First-principles data

1. Tl2Co3Cl8 [C2/m]: r2SCAN+U+rVV10 energy offset ΔE to the next same-spin valence band 0.23 eV
2. RbAu(SO<sub>4</sub>)<sub>2</sub> [P-1]: r²SCAN r2SCAN-calculated gap in the absence of spin-orbit effects 2.22 eV
3. trifluorosulfonium tetrafluoroborate [Pnma]: r2SCAN+rVV10 energy separation between the two highest valence bands 0.00 eV
4. vanadium oxydifluoride [P2<sub>1</sub>/c]: r2SCAN+U shifted to the HSE06 gap refractive index in the long-wavelength limit 1.79, high-frequency dielectric constant 3.21, index of refraction n for 589 nm light 1.83, double refraction at long wavelengths 0.469, double refraction for 589 nm light 0.508, Abbe number (ν<sub>d</sub>) 31
5. AgCoAsO<sub>4</sub> [I-4]: r2SCAN+U average Bader volume per Ag atom 21.1 Å3, average Bader volume per Co atom 11.9 Å3, average Bader volume per As atom 7.5 Å3, average Bader volume per O atom 15.9 Å3
6. Sc<sub>2</sub>ZrGa<sub>4</sub> intermetallic [Immm]: r²SCAN magnitude of e²qQ/h at the Zr site 3.68 MHz, highest zero-field quadrupole resonance frequency of the Zr nuclei 1.04 MHz
7. Sm<sub>6</sub>WO<sub>12</sub> (samarium tungsten oxide) [R-3]: r²SCAN conduction-band effective mass parallel to the ab plane 14 mₑ, c-axis electron effective mass 5.2 mₑ
8. ferric arsenate [I-4]: r2SCAN+U shifted to the HSE06 gap photon energy at which the direct absorption coefficient reaches 1 μm⁻¹ 4.62 eV, calculated onset–gap separation (E<sub>onset</sub> − E<sub>gap</sub>) 0.12 eV, photon energy at which the direct absorption coefficient reaches 10 μm⁻¹ 4.76 eV, direct-transition absorption coefficient α(589 nm) 0.00 per μm, ideal solar conversion efficiency of a 0.5 micron thick PV cell without phonon-assisted absorption 0.0 %
9. LiTl<sub>3</sub>Zr<sub>2</sub>S<sub>6</sub> (lithium thallium zirconium sulfide) [C2/m]: r2SCAN shifted to the HSE06 gap refractive index in the long-wavelength limit 2.88, high-frequency dielectric constant 8.31, index of refraction n for 589 nm light 3.32, double refraction at long wavelengths 0.195, double refraction for 589 nm light 0.385, photon energy at which the direct absorption coefficient reaches 1 μm⁻¹ 2.26 eV
10. MnGa<sub>2</sub>AsO<sub>8</sub> [Cmmm]: r2SCAN+U electronic DOS at the Fermi energy 0.37 per eV per atom
11. Ti<sub>6</sub>Co<sub>5</sub>Pd intermetallic [Immm]: r²SCAN resistivity × MFP, worst axis 13.5 ×10⁻¹⁶ Ω m², current spin polarization 38 %
12. Ca3Zn2Sn4 [C2/m]: r²SCAN ε<sub>2</sub>^inter(3 eV) 21, ε<sub>2</sub>^inter(5 eV) 5.8
13. Y<sub>6</sub>CuTe<sub>5</sub> (yttrium copper telluride) [C2/m]: r2SCAN+rVV10 average QTAIM charge of Y 1.66 e, average QTAIM charge of Cu -2.54 e, average QTAIM charge of Te -1.48 e
14. Sc<sub>3</sub>Pd<sub>4</sub>Cd intermetallic [R-3m]: r²SCAN ΔE<sub>f</sub> -0.84 eV/atom
15. Li<sub>4</sub>Y<sub>3</sub>BiSe<sub>8</sub> (lithium yttrium bismuth selenide) [R-3m]: r²SCAN m*<sub>DOS</sub> (electrons) 1.0 mₑ, N<sub>c</sub> at 300 K 2.6e+19 per cm³, energy separation between the two lowest conduction bands 0.00 eV, effective mass of holes 0.73 mₑ, m<sub>dh</sub>* 2.3 mₑ, N<sub>v</sub> at 300 K 8.6e+19 per cm³
16. C<sub>20</sub>H<sub>20</sub>AsF<sub>6</sub>O<sub>4</sub>S<sub>8</sub> [P-1]: r2SCAN+rVV10 electronic DOS at the Fermi energy 0.060 per eV per atom